First-principles data

Formula; Space group; Functional; Lowest zone-centre optic mode frequency (negative when imaginary) [1/cm]
Mo2RuTe4; P-1; PET-OMAD-S (machine-learned potential); 60.66
HfTiAsP; P-3m1, no. 164; r2SCAN; 99.76
Ti8Si; I4/mmm; PBEsol; 136.4
Zr2Ti2CrN5; I4/mmm; MACE-MPA-0 (machine-learned potential); 93.60